First-principles data

octafluorocyclobutane adsorbed on bare β-Si3N4(0001), coverage 0.67 per nm², reacted: split into C4F5 (on N and Si) and 3 × F (on Si), 3 C-F bonds opened by RPBE-D3//r2SCAN+rVV10 (remark: not checked against measurements; the surface is metastable, as it has a lower form; other products may be lower) => reactive adsorption energy relative to the gas-phase molecule (negative = exothermic) -6.39 eV
diamond cubic Si, boron–aluminum complex (BSi–AlSi), spin magnetic moments of 0 and 1 μB in charge states 0 and -1, respectively by HISS (remark: such values missed their lab check) => E_em^vert (e⁻ capture, initial q = 0) 0.70 eV, vertical photoionization energy for hole emission from charge state 0 0.72 eV
slab model of the orthorhombic Pca21 Hf₀.₅Zr₀.₅O₂ (101) surface (free-standing, 8 cation layers), polar axis c, Hf and Zr in alternate planes, with 1 × (3 O replaced by 2 N) on each face per 37 Å² cell, faces named by its polarization as cut by r2SCAN+rVV10 (remark: not checked against measurements; the film left that phase as it relaxed, and what it became depends on the search; the k-mesh can miss a band edge) => ionisation energy of the positively polarised face 5.33 eV, ionisation potential at the negatively polarised face 5.27 eV, electron affinity (EA) on the face with positive polarisation charge 1.50 eV, electron affinity of the negative polar surface 1.44 eV, calculated band gap (counting any surface states) 3.83 eV
an O vacancy with added 2 F near the interface of Al2O3 on Al0.25Ga0.75N(0001), 0.8 Å into the amorphous Al2O3 from interface 1, the Ga face, (0001), of Al0.25Ga0.75N against Al2O3 by HISS (remark: one site in one model; a nearby site is lower; a lower state of another sort isn't counted; a lower structure may be missing; not checked against measurements) => ΔE(passivation) with F₂ molecules as the source or sink of atoms, for ε_F at midgap in Al₀.₂₅Ga₀.₇₅N (negative values exothermic) -8.00 eV, passivation reaction energy (negative if exothermic) from 2 HF, releasing H2 (Fermi level at mid-gap of Al0.25Ga0.75N) -1.92 eV
ferroelectric Pca2_1 ZrO₂(111) film sandwiched between Ru(0001) electrodes under short-circuit conditions, 6 cation planes thick, hcp Ru strained to fit the film, abrupt single-domain model, polarization counted from cubic fluorite, polarized from bottom to top, with one O vacancy just above cation plane 4 from the bottom (by its place in the cubic fluorite), on a site that is threefold in the bulk, one per 46 Å², neutral cell by r2SCAN+rVV10 (remark: not checked against measurements) => shortest vacancy–Zr distance after geometry optimization 2.13 Å, shortest vacancy–O distance after geometry optimization 2.38 Å
amorphous InGaZnO4, reaction Ga-O + CH3OH → Ga-OCH3 + H-O of one molecule with one Ga-O bond, at one 1.86 Å bond picked as typical, with the attacked Ga bonded to 5 O, and the leaving O to 2 Ga, 1 In and 1 Zn at angles of 91°, 100° and 158° to the bond by r2SCAN+rVV10 (remark: not checked against measurements; a learned potential made the glass; other bonds change too; the search is unsure in glasses with a metal; includes a lasting rearrangement of the glass) => insertion energy of the intact molecule from the gas phase to a site beside the bond in the empty glass 1.88 eV
hydroxylated (1̄11) surface of monoclinic HfO₂ with 2.3 terminal and 2.3 bridging OH groups per nm², C atom (bonded to 3 H and Hf) of intact adsorbed HfCp2Me2, at a coverage of 0.76/nm² by r2SCAN ΔSCF on r2SCAN+rVV10 geometries (remark: not checked against measurements) => core-level C 1s binding-energy shift (relative to C bonded to 3 H and Hf in gaseous HfCp2Me2) -0.13 eV, initial-state part of the C 1s shift (relative to C bonded to 3 H and Hf in gaseous HfCp2Me2) 1.07 eV, final-state (screening) part of the C 1s shift (relative to C bonded to 3 H and Hf in gaseous HfCp2Me2) -1.20 eV
N_O with added H near the a-Al₂O₃/a-InGaZnO₄ interface, 0.6 Å from interface 2 on the amorphous InGaZnO₄ side by TASK (remark: one site in one model; a metastable level in HSE06; the glass itself may hold the carrier; the passivant doesn't stay bonded at the defect; includes a wider rearrangement of the stack; an unsure charge correction; the same calculation in HSE06 missed its lab check) => E(+5/+4) − E_V, with E_V of amorphous InGaZnO₄ 0.47 eV, E(+4/+3) − E_V, with E_V of amorphous InGaZnO₄ 1.63 eV
wurtzite AlN, substitutional titanium impurity at the aluminum site (TiAl), charge -1, spin 1, about C3v symmetry, nucleus: Al with 4 N at 1.85 to 1.92 Å, 2.93 Å from the atom with the most spin, mean of 3 alike by DD-PBE0 on HSE06 geometries => atomic spin population (Voronoi partitioning) 0.020 electrons
Al₃Ni₂ [P3̄m1, No. 164], substitutional chromium impurity at the aluminum site (CrAl), lowest of the nonequivalent sites, elemental-reference or zero-vacancy-energy bounds for the rich limits, equilibrium with other compounds disregarded by optB86b-vdW on r2SCAN geometries (remark: not checked against measurements) => dissolution energy of Cr from bulk Cr (Ni-rich) 1.10 eV, dissolution energy of Cr from bulk Cr (Al-rich) 2.13 eV
gas-phase protolysis Rh(MeCp)(chd) + HBr → Rh(chd)Br + MeCpH, MeCpH: 1-methylcyclopentadiene, chd: 1,3-cyclohexadiene by ωB97X-D3(BJ) => length of the reacting Rh–C bond in the first reactant 2.20 Å, Mayer bond order in reactant 1 of the Rh–C bond involved in the reaction 1.85, q_Hirshfeld(Rh) in the first reactant 0.33 e, length of the hydrogen–bromine bond that reacts in the second reactant 1.42 Å, MBO of the reacting H–Br bond in reactant 2 0.99
SiH₃F(ads) on the mixed Ni–Si termination of NiSi(010) (unit cell edges b < a < c) by optB88-vdW//rev-vdW-DF2 (remark: the same calculation in rev-vdW-DF2 missed its lab check) => adsorption energy E_ads (negative = bound) -0.78 eV, formation energy E_f with respect to gaseous HF, SiH₄ and H₂ -1.95 eV
ZB InP, phosphorus–phosphorus complex (PIn–PIn), charge 0, atom: In with 4 P at 2.54 to 2.64 Å, 3.9 Å from the defect by DFT-r2SCAN => QTAIM atomic charge of In in the ground state 0.83 e, change in In Bader charge relative to the perfect crystal 0.01 e
the aqueous cleavage of the Sn-O bond of Sn(OH)3-OZn(OH)(H2O)2 (a cluster model of an oxide of In, Ga, Zn or Sn, such as IGZO or ITO) by HF with H3O⁺, 3 further explicit waters, etchant at 1 mol/L, its parts already together, a path on which the metal first binds the new group by ωB97M-V/SMD//B3LYP-D4 (remark: this method missed its lab check; includes the metal's uptake of water; the metal may hold too few waters; forms with a further bridge, which can be much lower, were left out) => product-complex free energy at 25 °C, referenced to the free reactants -182.6 kJ mol⁻¹
bare Au(111), ordered monolayer of the amine C8H19N (R-NH2 → RNH2*, R = octyl), 4.58 molecules per nm², 1 per cell by r2SCAN+rVV10 on rev-vdW-DF2 geometries (remark: not checked against measurements; without the herringbone reconstruction) => per-molecule reaction energy ΔE_r (from the uncoated surface and gaseous reactant, ΔE_r < 0 favorable) -1.15 eV, work function Φ of the uncoated substrate 5.25 eV
a-InGaO (In:Ga = 1:5), Ga atom (neighbours O at 1.85, 1.86, 1.89, 1.91 and 2.05 Å; nearest metal Ga at 2.79 Å; 2.59 Å from the defect) at interstitial H (charge +1; as a hydroxyl; nearest metals Ga at 2.3 Å, Ga at 2.6 Å, Ga at 2.8 Å, Ga at 2.8 Å and Ga at 2.8 Å) by HSE06 ΔSCF on r2SCAN geometries (remark: not checked against measurements; a learned potential made the glass; without the cell's charged background, about 0.2 eV higher per unit of positive charge) => Ga 2p BE shift vs. mean Ga BE of the defect-free film 0.34 eV
bare wurtzite ZnO(101̄0), ordered monolayer of C6H6O (R-OH → RO* + H*, R = phenyl, H* on a surface anion), surface density 3.98 molecules per nm², 2 in each cell by rev-vdW-DF2 (remark: this kind of calculation missed its lab check; such tilts were far too large) => average inclination of the tails to the substrate normal 47 deg
CdTe [F4̄3m, No. 216], brittle cleavage parallel to the (100) crystallographic plane, cleaved between atomic layers 1.64 Å apart, one surface Te-terminated and the other Cd-terminated by DFT-r2SCAN (remark: may depend on the slab's thickness; on a k-mesh that may miss the band edges) => calculated band gap at large rigid separation 0.00 eV
amorphous In-Ga-Zn oxide (In:Ga:Zn = 1:4:1), Ga atom (bonded to 4 O; 3.47 Å from the defect) at an O vacancy (charge 0; the missing O was bonded to 3 Ga; nearest metals Ga at 1.5 Å, Ga at 1.7 Å, Ga at 2.5 Å, Ga at 3.3 Å and Ga at 3.5 Å) by HSE06 on r2SCAN geometries (remark: such values missed their lab check; a learned potential made the glass) => C_Q (e²qQ/h) of ⁷¹Ga 13.6 MHz
a-GaZnO (Ga:Zn = 1:1), O atom (bonded to 2 Ga and 1 Zn; 3.71 Å from the defect) at an O vacancy holding two H (charge 0; as two H on metals; the missing O was bonded to 2 Ga and 1 Zn; nearest metals Ga at 1.8 Å, Ga at 1.9 Å, Zn at 2.4 Å, Zn at 2.6 Å and Ga at 3.4 Å) by DFT-r2SCAN (remark: not checked against measurements; a learned potential made the glass; includes a lasting rearrangement of the glass; with the core hole its sign may differ) => initial-state ΔBE(O 1s) vs. the O mean in the defect-free film -0.26 eV, initial-state O 1s core-level binding energy shift relative to the same atom in the defect-free structure -0.10 eV
BaF₂(111), ligand transfer F* + BCl3 → Cl* + BFCl2, which hands Cl to a top Ba atom (originally bonded to 7 F), surface unit cell of 1.48 nm² by transition-state theory on rev-vdW-DF2//r2SCAN+rVV10 (remark: r2SCAN+rVV10 missed its lab check on barriers; a lower path may exist; the products lie above the transition state; the saddle may be that of another motion) => log10 of the kinetic constant in s⁻¹ for the adsorbed molecule passing over the barrier at 150 °C 8.4, log10 of the kinetic constant in s⁻¹ for the adsorbed molecule passing over the barrier at 250 °C 9.3, log10 of the kinetic constant in s⁻¹ for the adsorbed molecule passing over the barrier at 350 °C 10.0
reaction Hf(CpH)Cl* → Hf(CpH)* + Cl* on Hf/N-terminated HfN(100) by harmonic transition-state theory on r2SCAN+rVV10//rev-vdW-DF2 (remark: the same calculation in rev-vdW-DF2 missed its lab check on barriers) => log10 k_fwd (s⁻¹) at 200 °C 2.5, log10 k_fwd (s⁻¹) at 300 °C 4.3, log10 k_fwd (s⁻¹) at 400 °C 5.6, log10 of the reverse rate constant in s⁻¹ at 300 °C, per site at unit coverages 8.5
H substituting for one Si atom at a depth of 3.4 Å in Si/Ti-terminated TiSi(210), axes b < c < a, H sits at the side of the vacancy, whose formation is included by r2SCAN+rVV10 on rescaled rev-vdW-DF2 geometries (remark: the same calculation in rev-vdW-DF2 missed its lab check on pure metals) => E_f(H_Si) with μ_H = ½ E(H₂, g) and μ_Si from bulk Si 1.88 eV, impurity segregation energy, E(this site) − E(same site type 5.0 Å deep) -0.06 eV
Ru(cod)(CO)3 adsorbed on Ru(0001) precovered with 7.5 NH per nm², 1.59 nm² cell, cod: 1,5-cyclooctadiene by optB88-vdW//rev-vdW-DF2 (remark: the same calculation in rev-vdW-DF2 missed its lab check on clean surfaces; it may split as it lands; a ligand is bound by another atom than usual; the layer has a lower arrangement that the search missed) => adsorption energy penalty vs. the clean surface (positive = weaker binding) 0.98 eV